| Crystal | Case | Method | Remark | Segregation energy ΔE_seg from a bulk Cu substitutional site (negative if bound) [eV] |
|---|---|---|---|---|
| F at the fcc Cu Σ17(410)[001] symmetric tilt grain boundary | Cu substitutional site, 0.8 Å off the boundary plane, 1 solute/0.79 nm² | r2SCAN meta-GGA | this method missed its lab check | -1.17 |
| Pt at the coincidence interface of Cu(111) with Ti-terminated TiN(111) | most stable interstitial site that displaces no host atom, one solute atom per 0.66 nm², matched at 4:3 surface cells, rotated by 30°, TiN strained by -2.4% and -2.4% | r2SCAN meta-GGA | not checked against measurements; an idealized interface, with no sites tried inside the TiN | 0.92 |